Computed values

bare amorphous HfO2, Cl atom (in Cl3Hf; bonded to Hf; Cl-Hf 2.35 Å) of reacted HfCl4 (split into Cl3Hf (on Hf and O) and Cl (on Hf)), coverage 0.84 per nm²
functional: r2SCAN on r2SCAN+rVV10 geometries
remark: one small patch, and a learned potential made the glass; other products may be lower
Q_Bader of Cl (ground state): -0.62 e
q_Bader(Cl) with the core hole (hole charge included): 0.10 e
increase in the adsorbate's Bader electron population with the core hole (an overestimate of the charge transfer): 0.23

a-InZnO (In:Zn = 1:2), O atom (bonded to 2 In and 2 Zn; 3.20 Å from the defect) at interstitial H (charge +1; as a hydroxyl; nearest metals Zn at 2.3 Å, Zn at 2.4 Å, In at 2.5 Å, Zn at 2.5 Å and Zn at 2.6 Å)
functional: r²SCAN
remark: not checked against measurements; a learned potential made the glass; without the cell's charged background, about 0.2 eV higher per unit of positive charge; with the core hole its sign may differ
initial-state O 1s core-level shift (CLS) from the mean O binding energy in the defect-free film: 0.33 eV
initial-state contribution to the O 1s binding energy shift, referenced to the same atom with no defect present: 0.37 eV

one Mn adatom on the Cu(111) surface biaxially compressed by 1.5%
functional: transition-state theory on RPBE with r2SCAN+rVV10's prefactor
remark: not checked against measurements; only a scale, as the barrier is under 3 kT
k_hop per path along the easiest direction (T = 25 °C): 6.3e+11 s⁻¹
k_hop per path along the easiest direction (T = 100 °C): 7.6e+11 s⁻¹
k_hop per path along the easiest direction (T = 250 °C): 9.4e+11 s⁻¹
k_hop per path along the easiest direction (T = 400 °C): 1.1e+12 s⁻¹

hydroxylated monoclinic ZrO2(001) surface (7.5 bridging OH/nm²), surface O atom (bonded to 2 Zr, and to Hf of the adsorbate; 0.3 Å below the adsorbate-free surface's top heavy atom) beside the adsorbed product of the step O-Hf(NEtMe)3* + H2O → O-Hf(NEtMe)2(OH)* + HNEtMe (earlier: Hf(NEtMe)4 binds at O-H and loses NEtMe as HNEtMe), 0.93 nm⁻² coverage
functional: r2SCAN ΔSCF on r2SCAN+rVV10 geometries
remark: its lab check passed, but had no case like this; the product may have lower forms
O 1s binding energy (referenced to the vacuum level of the adsorbate-free surface, calibrated to one measured line): 535.07 eV
XPS chemical shift of O 1s from the substrate component: 0.05 eV
initial-state contribution to the substrate-referenced oxygen 1s binding-energy shift: -0.08 eV
core-hole screening contribution to the O 1s BE shift relative to the substrate signal: 0.13 eV

bare Ru(0001), ordered monolayer of the phosphonic acid C10H6F17O3P (R-PO(OH)2 → RPO3H* + ½ H2, R = 1H,1H,2H,2H-perfluorodecyl), 2.65 molecules per nm², 1 per cell
functional: rev-vdW-DF2
n(gauche) for the tail bonds: 0 per cell
average number of molecule–surface bonds: 3 per molecule
bond length ⟨r(O_mol–Ru_surf)⟩: 2.23 Å

Nb2O5 in non-crystalline form, reaction Nb-O + NH3 → Nb-NH2 + H-O of one molecule with one Nb-O bond, at a typical 2.01 Å bond making Nb–O–Nb angles of 105° and 124°, target Nb bonded to 5 O, leaving O to 3 Nb
functional: r2SCAN+rVV10
remark: not checked against measurements; a learned potential made the glass; other bonds change too; the search is unsure in glasses with a metal
initial-state energy (molecule next to the bond) referenced to the free gas and the bare glass: -0.10 eV

Al vacancy near the interface of pseudomorphic Al0.5Ga0.5N on GaN(0001), 6.0 Å inside Al0.5Ga0.5N, measured from interface 2 with the N-polar (000-1) face of GaN, bonded to 4 N
functional: HSE06
remark: one site in one model; this method missed its lab check
vertical transition level relative to the valence band maximum of GaN, q = 0 → -1: 1.85 eV
Franck-Condon relaxation energy in charge state -1 after the vertical transition from 0: 0.65 eV
vertical transition level relative to the valence band maximum of GaN, q = -1 → 0: 0.64 eV
Franck-Condon relaxation energy in charge state 0 after the vertical transition from -1: 0.56 eV
mass-weighted displacement ΔQ between charge states 0 and -1: 1.9 amu^½ Å

bare (0001) surface of α-Al2O3, ordered monolayer of the phosphonic acid C11H26NO3P (R-PO(OH)2 → RPO3H* + H*, R = 11-aminoundecyl, H* on a surface anion), molecular coverage 5.11 nm⁻², 1 per periodic cell
functional: rev-vdW-DF2
remark: this kind of calculation missed its lab check; such tilts were far too large; protons moved, so the layer isn't quite the equation's product; includes a rearrangement of the surface
chain tilt angle from the surface normal: 32 deg

SiCl4 on Si-terminated tetragonal MoSi2(112) with 5.6 preadsorbed I atoms per nm², 1.24 nm² surface supercell
functional: r2SCAN+rVV10//rev-vdW-DF2
remark: the same calculation in rev-vdW-DF2 missed its lab check on clean surfaces; the surface itself rearranges
adsorption energy E_ads (negative = bound): -0.34 eV
change in adsorption energy relative to the clean surface (positive = weaker binding): 0.08 eV

MgO(111) hydroxylated to 13.1 bridging OH per nm², band of the C-H stretch of CH3 bonded to N (the 3rd highest in wavenumber of 3 such; 6 modes per cell) at the reacting site after the step O-H* + Hf(NMe2)4 → O-Hf(NMe2)3* + HNMe2, 0.9 nm² supercell
functional: PBEsol
remark: the product may have lower forms
average interatomic distance in the bonds that stretch: 1.118 Å

pristine W(110), Cl atom (bonded to 3 W of the surface) of the adsorbed product of the step TiCl4 → TiCl3* + Cl*, 0.88 nm⁻² coverage
functional: RPBE ΔSCF on r2SCAN+rVV10 geometries
remark: not checked against measurements; the product may have lower forms
Cl 2p3/2 binding energy shift relative to Cl bonded to Ti in gas-phase TiCl4 (work function of the adsorbate-free surface added): -1.61 eV

zinc(II) oxide, nearest-neighbor N_{O}–Cu_{Zn} pair, charge -1, spin 1/2, about C3v symmetry, nucleus: O with 4 Zn at 1.95 to 2.01 Å, 3.8 Å from the atom with the most spin, mean of 6 alike
functional: PBEsol on HSE06 geometries
isotropic part of the ¹⁷O hyperfine tensor: 1.76 MHz
¹⁷O anisotropic HFCC A_aniso (A∥ = A_iso + 2A_aniso): -0.17 MHz
¹⁷O quadrupole coupling constant: 0.41 MHz
atomic spin population (Voronoi partitioning): -0.001 electrons